DFT results

hexagonal Nb5C2N3 (P-6m2, No. 187), Si_C, 1/8 substitution
functional: DFT (r2SCAN)
substitution energy E_sub: 3.30 eV